formula	space group	theory	formation energy [eV/atom]
Ga5BiP4	Pmm2	r²SCAN+rVV10	-0.31